Simulation summary

BEEF-vdW predicts that Fe₄Zn₃(001) in I4/mmm (10.0 Å film) (remark: doubtful: it includes the strain energy of another functional's geometry) has a surface energy of 0.9 J/m².
r2SCAN meta-GGA gives a neutral tungsten vacancy (V_{W}) in WCrB in Immm (30-atom cell, from the pure elements) a formation energy of 4.1 eV.
r2SCAN meta-GGA predicts that P substituting for C in Zr3AlC2 MAX phase in P63/mmc (1 in 12) has a lattice constant a of 3.366 Å, a lattice constant c of 19.95 Å, a mean distance from the doped site to its 6 nearest neighbours of 2.481 Å and a change in volume per atom of 1.889 %.
r2SCAN meta-GGA gives W₄Mo(100) in I4/m (10.6 Å film) a surface energy of 3.9 J/m².
r2SCAN meta-GGA gives PdPbF₆(11-20) in R-3m (11.0 Å film) an electron affinity of 7.2 eV.
DFT (PBEsol) gives In₃Au₂Sb₅ in C2/m a formation energy of 0.0 eV per atom.
DFT (PBEsol) predicts that the (100) surface of CsK2Au2 in Cmc21 (7.7 Å film) has a work function of 1.8 eV.
HSE06 hybrid DFT predicts that a (100) film of Ca2Cu2Ga (about 8 Å thick) has a work function of 3.2 eV.
PBEsol+U predicts that MgV₂O₆ in C2/c has a calculated band gap of 3.0 eV.
PBEsol+DMFT gives magnesium on the aluminum site (Mg_{Al}) in gamma TiAl (6.25% Mg) a largest lasting moment of a d shell in the paramagnet of 0.332 μB and a largest instantaneous moment of a d shell of 1.679 μB.
MACE-MPA-0 (machine-learned potential) gives a neutral tantalum self-interstitial (Taᵢ) in Ba₂ScTaO₆ in Amm2 (30-atom cell, from the pure elements) a formation energy of 7.0 eV.
HSE06 hybrid DFT gives nitrogen on the phosphorus site (N_{P}) (site 4 of 4) in In₃Al₃P₄As₂ in P3m1 (1 in 12) a calculated widest gap near the Fermi level of 0.890 eV and a calculated gap between filled and empty levels of 0.890 eV.
r2SCAN0 gives cobalt on the rhenium site (Co_{Re}) in ReSTe in I-4m2 (1 in 8) (remark: doubtful: the moment doesn't fit the electron count, so bands are partly filled on this k-mesh) a calculated gap between filled and empty levels of 0.000 eV, a net spin moment of the cell of 1.5 μB and a largest spin moment on one atom of 2.305 μB.
r2SCAN meta-GGA gives Pd₅CuGa₆ in Cmmm a lattice constant a of 4.333 Å, a lattice constant b of 13.07 Å, a lattice constant c of 6.098 Å, a density of 9.755 g/cm³, a mean distance to the nearest neighbour of 2.641 Å and a shortest distance between two atoms of 2.630 Å.
TM gives ScZrSe in P4/nmm a density of states within about 0.2 eV of the Fermi level of 0.940 states/eV per atom.
PET-MAD-S 1.6 (machine-learned potential) predicts that Ba₃Ag₂Au₂In₂ in Cm has a shear modulus (Hill average) of 15.75 GPa, a Young's modulus (Hill average) of 41.71 GPa, a highest zone-centre vibration of the computed cell of 140.6 cm⁻¹, an energy of mixing from Ba3Au4In2 and Ba3Ag4In2 in the C2/m structure of -1.514 meV/atom, a Poisson's ratio (Hill average) of 0.324 and a longitudinal speed of sound in a polycrystal of 2.791 km/s.
r2SCAN meta-GGA gives a neutral zinc vacancy (V_{Zn}) in MgLaZnIn₂ in I-4m2 (25-atom cell, from the pure elements) a formation energy of 1.5 eV.
HSE06 hybrid DFT predicts that Ba₂CdAsBi(110) in Cmc2₁ (13.7 Å film) has a calculated smallest direct gap of 0.850 eV.
WC gives a neutral selenium vacancy (V_{Se}) (site 2 of 4) in a sheet of Hf₃TiSe₈ (36-atom cell, from the pure elements) (remark: doubtful: it includes the strain energy of another functional's geometry) a formation energy of 2.3 eV.
rVV10 gives Lu substituting for Hf (next to 4 S, 1 Se and 1 Te) in Hf5S6Se2Te2 in Cm (1 in 10) (remark: doubtful: it relaxed to a cell whose proportions differ from the given one's by over 8%) a substitution energy of -0.6 eV.
rVV10 gives a two-dimensional structure of Ti₂SnPtSe₈ in C2/m (2 layers) a cleavage energy of 0.4 J/m².
DFT-LDA gives Pb3Zn2Sn3S8 in Cm (remark: doubtful: it includes the strain energy of another functional's geometry) a formation energy of -0.7 eV per atom.
MACE-MPA-0 (machine-learned potential) gives La₂NiPtO₆ in P2₁/c a volume of 13 Å³ per atom.
PET-MAD-S 1.6 (machine-learned potential) predicts that Rh₆CuAl₅ in Cmmm has a shear modulus (Hill average) of 106.9 GPa, a Young's modulus (Hill average) of 268.9 GPa, a Poisson's ratio (Hill average) of 0.258, a longitudinal speed of sound in a polycrystal of 6.178 km/s, a transverse speed of sound in a polycrystal of 3.529 km/s and an elastic Debye temperature of 494.6 K.
vdW-DF2 gives germanium on the indium site (Ge_{In}) (site 1 of 3) in β-In₂S₃ (1 in 16) (remark: doubtful: it includes the strain energy of another functional's geometry) a substitution energy of 1.3 eV.
HSE06 hybrid DFT gives cadmium on the zinc site (Cd_{Zn}) (site 1 of 2) in MgZn₂Te₃ in P2₁ (1 in 8) a calculated widest gap near the Fermi level of 2.390 eV and a calculated gap between filled and empty levels of 2.390 eV.
r2SCAN meta-GGA predicts that nickel on the cobalt site (Ni_{Co}) in Ca₃ScCoO₆ in R-3c (1 in 4) (remark: doubtful: the run may have ended in a false, metastable or unconverged electronic or spin state) has a calculated widest gap near the Fermi level of 1.444 eV and a calculated gap between filled and empty levels of 0.000 eV.
HISS+SOC predicts that CsHS₂O₇(010) in P-1 (7.6 Å film) has an ionization energy of 9.8 eV.
DFT (PBEsol) gives SrHOBr(010) in C2/m (4.2 Å film) an ionization energy of 6.1 eV.
TASK predicts that La₂SnO₅(100) in Pbam (9.8 Å film) has an ionization energy of 5.8 eV.
RS-DDH gives a neutral oxygen vacancy (V_{O}) (site 5 of 5) in H₂InPO₅ in P-1 (36-atom cell) a calculated widest gap near the Fermi level of 6.327 eV and a calculated gap between filled and empty levels of 6.327 eV.
HSE06 hybrid DFT gives neutral hydrogen at an interstitial site (Hᵢ) in MgCu₂O₄ in I4₁/amd (28-atom cell) a calculated gap between filled and empty levels of 0.793 eV, a net spin moment of the cell of 1 μB and a largest spin moment on one atom of 0.701 μB.